Computed values

An Al dopant on a Si site neighboring an Al dopant on a Si site in 3C-CSi (space group F-43m) (3C polytype, charge -1, spin 1/2, about C2v symmetry, nucleus: Si with 4 C at 1.85 to 1.89 Å, 3.57 Å from the atom with the most spin, mean of 4 alike) was studied in DD-PBE0 on HSE06 geometries, where its net spin within the atom's Voronoi cell equals -0.001 electrons.
Within r²SCAN on HSE06 geometries, a Cu interstitial neighboring a substitutional Sn atom in c-Si (charge 0, spin 1/2, about C2v symmetry, nucleus: Si with 3 Si at 2.34 to 2.37 Å, 1 Cu at 2.44 Å and 1 Sn at 2.59 Å, 2.44 Å from the atom with the most spin, mean of 2 alike) (remark: probably depends on the cell's size) is found to have a net spin within the atom's Voronoi cell of 0.015 electrons.
Within r²SCAN on HSE06 geometries, a La dopant on a Zr site neighboring a C dopant on an O site in monoclinic O<sub>2</sub>Zr (space group P2<sub>1</sub>/c) (charge 0, spin 1/2, on the O site with 4 Zr at a mean 2.21 Å, about C1 symmetry, nucleus: C with 1 O at 1.39 Å, 3 Zr at 2.15 to 2.54 Å and 1 La at 2.57 Å, part of the defect and with the most spin) is found to have a net spin within the atom's Voronoi cell of 0.580 electrons.
Within DD-PBE0 on HSE06 geometries, a Ti dopant on a Hf site in HfO<sub>2</sub> (space group Pca2<sub>1</sub>) (charge +2, spin 1, about C1 symmetry, nucleus: Hf with 7 O at 2.02 to 2.28 Å, 2.28 Å from the atom with the most spin) (remark: a lower, rearranged state exists; the electron may be partly the host's own) is found to have a net spin within the atom's Voronoi cell of -0.010 electrons.
A Pt dopant on a Sn site in rutile O<sub>2</sub>Sn (charge +1, spin 1/2, about D2h symmetry, nucleus: Pt with 6 O at 1.94 to 2.00 Å, part of the defect and with the most spin) was studied in DD-PBE0 on HSE06 geometries, where its net spin within the atom's Voronoi cell equals 0.448 electrons.
An O interstitial neighboring a Si dopant on a La site in hexagonal La<sub>2</sub>O<sub>3</sub> (charge +2, spin 1/2, about Cs symmetry, nucleus: La with 7 O at 2.31 to 2.73 Å, 3.3 Å from the atom with the most spin, mean of 2 alike) was studied in PBEsol on HSE06 geometries, where its net spin within the atom's Voronoi cell equals 0.003 electrons.
Mg on Hf's site next to Ta on Hf's site in HfZrO4 (space group Pc) (polar orthorhombic phase, Hf and Zr in alternate (001) planes, charge -2, spin 1/2, about C1 symmetry, nucleus: Zr with 7 O at 2.04 to 2.27 Å, 3.41 Å from the atom with the most spin) was studied in HSE06, where its net spin within the atom's Voronoi cell equals 0.011 electrons, its local s-channel spin population (PAW-sphere projection) equals 0.003 electrons and its d-orbital spin population in the atom's PAW sphere equals 0.008 electrons.
A vacancy on the Si sublattice neighboring a Sn dopant on a Ge site in zincblende GeSi (space group F-43m) (an ordered alloy, charge -1, spin 1/2, about Cs symmetry, nucleus: Si with 3 Ge at 2.39 to 2.45 Å and 1 Sn at 2.73 Å, 4.29 Å from the atom with the most spin, mean of 2 alike) was studied in r²SCAN on HSE06 geometries (remark: sensitive to the k-mesh), where its net spin within the atom's Voronoi cell equals 0.081 electrons.
Cd on Ga's site next to F on N's site in wurtzite GaN (space group P63mc) (charge 0, spin 1/2, about C1 symmetry, nucleus: F with 2 Ga at 1.96 Å and 1 Cd at 2.36 Å, part of the defect, 2.48 Å from the atom with the most spin) was studied in PBEsol on HSE06 geometries (remark: this charge is never the stable one), where its net spin within the atom's Voronoi cell equals 0.114 electrons.